Simulation summary

* LaFI₂, 2D slab: DFT-LDA IP 6.70 eV
* Hf₂Zn (space group No. 139): HSEsol mean density of states in a window of roughly ±0.4 eV centred on EF 0.510 states/eV per atom
* TaNbCo₈Cu₂ (space group No. 115), 1 + 1 superlattice: WC calculated band gap 0.00 eV
* WCo₄Pt (space group No. 216): PET-OMat-S (machine-learned potential) E_form -0.03 eV/atom
* Rb₄CuAgP₂ (space group No. 38), 2 + 2 superlattice: HSE06 hybrid DFT V/N 30.9 Å³ per atom
* NaBC (space group No. 194): r2SCAN meta-GGA (remark: doubtful) average electron effective mass 0.42 mₑ
* Zn₂SeS (space group No. 115), 4 + 4 superlattice: HSE06 hybrid DFT calculated band gap 2.59 eV
* CuSiAsTe (space group No. 160): WC calculated band gap 0.00 eV